[hybrid DFT (HSE06)] stibnite antimony trisulfide (space group Pnma), zinc-for-antimony substitution, 4c site, 6-fold coordinated by sulfur, average site–S distance 2.84 Å: Zn–S nearest-neighbour bond length for charge +1 = 2.33 Å, Δr(Zn) from the lattice site, q = +1 = 0.76 Å, Zn–S nearest-neighbour bond length for charge -1 = 2.27 Å, Δr(Zn) from the lattice site, q = -1 = 1.02 Å